Crystal & Symmetry & Method & Result \\
\hline
Ga₅AlP₆ & #25 & GFN1-xTB (tight binding) & volume 22.3 Å³/atom \\
Au3Ag2In & P-6m2 & HSE12s & lowest optical phonon at the zone centre (negative if imaginary) 32.66 cm⁻¹ \\
TaV₂Pd₉ & #164 & PBEsol+SOC & net magnetic moment 0.30 μB/atom \\
MgZn2F6 & P-31m & rMS-RPBEl & theoretical smallest direct gap 5.085 eV \\